gaseous Sc(SMe)3⁺, doublet, rearranged, cation of: tris(methanethiolato)scandium by ωB97X-D3(BJ) → shortest Sc-S distance 2.302 Å